Calculated properties

According to transition-state theory on HSE06-D3(BJ)//r2SCAN+rVV10, the reaction O-H* + SiH(NMe2)3 → O-SiH(NMe2)2* + HNMe2 (SiH(NMe2)3 = tris(dimethylamino)silane) at a full inhibitor layer of (dimethylamino)trimethylsilane (bound by SiMe3(NMe2) + H* → SiC3H9* + C2H7N; 2.8 per nm²) on amorphous SiO2 with 4.1 OH per nm² (1.45 nm² cell, gas at 10 Pa) (remark: not checked against measurements; a higher saddle may lie on the way; an unconfirmed saddle; one patch of a glass that a learned potential made; the by-product is still bonded; the slab has a lower form; with estimated vibrations) has a log10 of net reaction events per site per second at 150 °C, disregarding competing reactions of -24.7, a log10 of net reaction events per site per second at 250 °C, disregarding competing reactions of -20.7 and a log10 of net reaction events per site per second at 350 °C, disregarding competing reactions of -17.9.